First-principles data

Task: estimate the PBEsol on r²SCAN geometries result for Ni impurity in cubic OsAl (Pm-3m, No. 221) (rich limits set by the pure elements or spontaneous vacancies, ignoring other compounds) (remark: the same calculation in r2SCAN missed its lab check; this route is in doubt).
Answer: activation energy for Os-vacancy-mediated diffusion at equilibrium under Os-rich conditions, referenced to the most stable site 4.36 eV, Q (V_Al mechanism, equilibrium, Os-rich, from the most stable site) 7.30 eV, Q (V_Os mechanism, equilibrium, Al-rich, from the most stable site) 3.66 eV and activation energy for Al-vacancy-mediated diffusion at equilibrium under Al-rich conditions, referenced to the most stable site 9.42 eV